The reaction CH3* + H* → CH4(g) (recombinative desorption) at two top atoms that face each other across a trough (Ge-CH3 and Ge-H) on otherwise H-terminated Si(110) (in-plane supercell area 1.25 nm²) was studied in transition-state theory on RPBE//r2SCAN+rVV10 (remark: r2SCAN+rVV10 missed its lab check on barriers; a state with two lone dangling bonds may have a lower, spin-polarized form), where its log10 of the rate constant of crossing the barrier in s⁻¹ (from the start of the path, 400 °C) equals -2.9, its log10 of the rate constant of crossing the barrier in s⁻¹ (from the start of the path, 600 °C) equals 0.8, its log10 of the rate constant of crossing the barrier in s⁻¹ (from the start of the path, 800 °C) equals 3.1 and its log10 of the rate constant of crossing the barrier in s⁻¹ (from the start of the path, 1000 °C) equals 4.7.

The reaction O-Pd(acac)* + HCOOH → O-Pd(O2CH)* + Hacac (co-reactant's ligand exchange; following O-H* + Pd(acac)2 → O-Pd(acac)* + Hacac; the grafted Pd is bonded to one O and one OH of the surface) on α-cristobalite SiO2(101) with 4.9 single silanols per nm² (1.63 nm² cell) was studied in transition-state theory on HSE06-D3(BJ)//r2SCAN+rVV10 with a ωB97M-V cluster correction (remark: r2SCAN+rVV10 missed its lab check on barriers; the products lie above the transition state), where its log10 of the rate constant of crossing the barrier in s⁻¹ (from the adsorbed state, 300 °C) equals 1.7 and its log10 of the rate constant of crossing the barrier in s⁻¹ (from the adsorbed state, 400 °C) equals 3.4.

The etch step (*Ge)GeF3 → *GeF + GeF2(g) (GeF2 leaving) on Ge(111), with one H on each top Ge atom (1.25 nm² cell) was studied in transition-state theory on HSE06-D3(BJ)//r2SCAN+rVV10 (remark: r2SCAN+rVV10 missed its lab check on barriers; the products lie above the transition state), where its log10 of the rate constant of crossing the barrier in s⁻¹ (25 °C) equals -7.9, its log10 of the rate constant of crossing the barrier in s⁻¹ (250 °C) equals 1.1 and its log10 of the rate constant of crossing the barrier in s⁻¹ (600 °C) equals 5.9.

Within transition-state theory on HSE06-D3(BJ)//r2SCAN+rVV10, the reaction N-Si(SiCl3)Cl2* + N2H4 → N-Si(SiCl3)Cl(NHNH2)* + HCl (co-reactant's ligand exchange; following N-H* + Si2Cl6 → N-Si(SiCl3)Cl2* + HCl; the grafted Si is bonded to one NH of the surface; SiCl3 = trichlorosilyl) on β-Si3N4(0001) with 6.0 NH2 and 6.0 NH per nm² (1.50 nm² cell) (remark: r2SCAN+rVV10 missed its lab check on barriers; a higher saddle may lie on the way; the products lie above the transition state) is found to have a log10 of the rate constant of crossing the barrier in s⁻¹ (from the adsorbed state, 300 °C) of 6.4 and a log10 of the rate constant of crossing the barrier in s⁻¹ (from the adsorbed state, 400 °C) of 7.6.